PBEsol on r2SCAN geometries gives C on N's site (in the electrode's outer plane; nearest its centre are C at 0.0 Å, Ti at 2.1 Å and Ti at 2.1 Å) in a stack of O-enriched TiN(001)/monoclinic ZrO$_{2}$(010)/TiN(001) heterostructure (O excess of 5.5 nm⁻²) (remark: atoms' shifts narrowly missed their lab check; one small model of the interface) a defect-induced N 1s core-level binding energy shift (initial-state approximation, mean of 2 atoms at 2.9 Å from the defect centre) of -0.04 eV, a defect-induced N 1s core-level binding energy shift (initial-state approximation, mean of 4 atoms at 3.0 Å from the defect centre) of -0.02 eV, a defect-induced O 1s BE shift in the initial-state approximation (one atom, 3.1 Å from the defect center) of -0.08 eV, a defect-induced N 1s BE shift in the initial-state approximation (one atom, 3.1 Å from the defect center) of -0.04 eV and a defect-induced O 1s BE shift in the initial-state approximation (one atom, 3.2 Å from the defect center) of -0.08 eV.

PBEsol on r2SCAN geometries gives interstitial N (1.4 Å outside the electrode's outer plane that the polarization points away from; nearest its centre are N at 0.0 Å, Ti at 2.0 Å and Ti at 2.1 Å) in a stack of orthorhombic Hf$_{0.5}$Zr$_{0.5}$O$_{2}$ thin film between (111)-oriented TiN electrodes, with 5.6 additional oxygen atoms per square nanometer (remark: atoms' shifts narrowly missed their lab check; one small model of the interface; the oxide has a head-to-head domain wall; includes a wider rearrangement of the stack; atoms move off their sites) a defect-induced N 1s BE shift in the initial-state approximation (one atom, 2.8 Å from the defect center) of -0.02 eV, a defect-induced O 1s BE shift in the initial-state approximation (one atom, 2.9 Å from the defect center) of -0.26 eV, a defect-induced O 1s core-level binding energy shift (initial-state approximation, mean of 3 atoms at 3.0 Å from the defect centre) of -0.14 eV, a defect-induced N 1s BE shift in the initial-state approximation (one atom, 3.0 Å from the defect center) of 0.02 eV, a defect-induced O 1s BE shift in the initial-state approximation (one atom, 3.1 Å from the defect center) of -0.14 eV and a defect-induced N 1s BE shift in the initial-state approximation (one atom, 3.2 Å from the defect center) of -0.07 eV.

PBEsol on HSE06 geometries predicts that an O vacancy (charge 0; 0.3 Å into the amorphous Si3N4 from the interface; nearest its centre are Si at 1.2 Å, Si at 1.5 Å and O at 2.0 Å) in a stack of SiO$_{2}$/Si$_{3}$N$_{4}$ interface (remark: atoms' shifts narrowly missed their lab check; one small model of the interface) has a defect-induced initial-state N 1s binding-energy shift for one atom 2.8 Å from the defect center (lower-valued of 2 site types at that distance) of -0.09 eV, an initial-state contribution to the defect-induced N 1s binding-energy shift ΔE$_{B}$ of an individual atom 2.8 Å from the defect center (algebraically higher of 2 distinct shifts at that distance) of 0.14 eV, a defect-induced N 1s BE shift in the initial-state approximation (one atom, 3.2 Å from the defect center) of 0.02 eV, a defect-induced O 1s BE shift in the initial-state approximation (one atom, 3.2 Å from the defect center) of 0.06 eV, a defect-induced ΔE$_{B}$(Si 2p) (initial state, one atom 3.5 Å from the defect center, 3rd highest of 3 distinct values there) of -0.14 eV and a defect-induced initial-state Si 2p binding-energy shift for one atom 3.5 Å from the defect center (2nd highest value among 3 site types at that distance) of -0.06 eV.

PBEsol on r2SCAN geometries predicts that interstitial H (1.8 Å into the amorphous HfO2 from the electrode's outer plane; nearest its centre are H at 0.0 Å, Ta at 1.8 Å and Hf at 2.0 Å) in a stack of amorphous HfO2 between TaN(001) electrodes with 4.8 more O per nm² (remark: atoms' shifts narrowly missed their lab check; one small model of the interface; the stack has a lower, rebuilt form) has a defect-induced N 1s BE shift in the initial-state approximation (one atom, 3.6 Å from the defect center) of -0.08 eV, a defect-induced initial-state O 1s binding-energy shift for one atom 3.6 Å from the defect center (lower-valued of 2 site types at that distance) of -0.25 eV and an average initial-state O 1s BE shift due to the defect for the 2 atoms in the higher-valued of 2 groups 3.6 Å from its center of -0.11 eV.